Computed values

Q: What does LDA give for Ba2IrH5 in No. 107?
A: The atomic volume is 15.4 A^3/atom.

Task: estimate the HSE06 result for SnGeSeTe in No. 160 (at 0.5 gigapascals).
Answer: calculated band gap 0.63 eV

Q: What does PET-OMat-S (machine-learned potential) give for HfAuGa in No. 187 (remark: doubtful: the cell's symmetry or starting geometry may have kept it from a lower structure)?
A: The E_f is -0.52 eV atom⁻¹.

Q: What does SevenNet-0 (machine-learned potential) give for Pd2AgAu in No. 10?
A: The bulk modulus is 130 GPa.

Q: What does PBEsol give for K3Ag3P2 in R-3m?
A: The bulk modulus is 29 GPa.

Q: What does MACE-MPA-0 (machine-learned potential) give for InScB2Sb4 in No. 121 (remark: doubtful: it relaxed to a cell whose proportions differ from the given one's by over 8%)?
A: The atomic volume is 25.0 A^3/atom.

Task: estimate the PBEsol result for AgCuCdSiTe4 in No. 82 (+2% equibiaxial strain in (110), other strain components zero) (remark: without LO-TO splitting).
Answer: maximum zone-center phonon frequency (no LO-TO splitting) 327 cm-1

Q: What does PBEsol give for Pt8NiPd in P4/m (-0.8% biaxial strain in the (001) plane)?
A: The density of states N(E) averaged over approximately EF ± 0.2 eV is 1.682 states/eV per atom, the spin polarization near the Fermi level is -14.33 %, the highest spin moment of any atom is 0.622 Bohr magnetons, the energy difference ΔE with respect to the unstrained lattice is 1.555 meV per atom and the average in-plane stress (tensile positive) is -2.264 GPa.

Task: estimate the SevenNet-l3i5 (machine-learned potential) result for TaV2MoO6 in No. 146.
Answer: atomic volume 12.0 A^3/atom

Q: What does TM give for MgZrTeO6 in P312 (+3% biaxial strain in the (11-20) plane)?
A: The atomic volume is 12.4 A^3/atom.

Task: estimate the HSE06 result for Hf2V3Co in No. 166 (under uniaxial strain of -1% in the [11-20] direction).
Answer: atomic volume 15.3 A^3/atom

Q: What does r²SCAN give for MgAl2O4 spinel in No. 227 (uniaxial [110] strain of +1.6%, laterally clamped)?
A: The mean NN distance is 1.924 Å, the shortest Al–X distance (X in the first shell) is 1.919 Å and the longest Al bond length in the first coordination shell is 1.931 Å.